{"formula": "gaseous VCl3(NHtBu)", "case": "name: (tert-butylamido)trichlorovanadium", "xc": "ωB97X-D3(BJ)", "Hirshfeld partial charge on vanadium [e]": 0.36, "Hirshfeld q_min(Cl) [e]": -0.16, "highest Hirshfeld charge on any Cl atom [e]": -0.15, "Hirshfeld population charge on the tert-butylamido ligand [e]": 0.10, "integrated spin density on the V atom (Hirshfeld partitioning)": 1.02, "minimum Cl atomic spin population (Hirshfeld)": 0.01}